Simulation summary

[r2SCAN+rVV10] Cs7S4I8 (C222): mass density = 4.11 g/cm3, signed distance to the hull of all other phases (positive above) = 33 meV atom⁻¹, cohesive energy (E_coh) = 2.85 eV atom⁻¹, density of states at the Fermi level = 0.00 per eV per atom
[r2SCAN] KBaCoH6 (F-43m, cubic): net magnetic moment μ = 0.00 μB per atom
[r2SCAN+rVV10] Ba2Al2I (P63/mmc, hexagonal): mean atomic volume = 36.0 Å³ per atom
[r2SCAN] Li4P2O7 (P-1, triclinic): mass density = 2.37 g/cm3, signed distance to the hull of all other phases (positive above) = -4 meV atom⁻¹, cohesive energy (E_coh) = 5.08 eV atom⁻¹